{"compound": "Y4Sb3S", "space_group": "Pmm2", "system": "on the lattice of Y4Sb3Se", "method": "HSE06", "near-Fermi-level density of states (DOS, window half-width ≈ 0.2 eV) [states/eV per atom]": 0.258}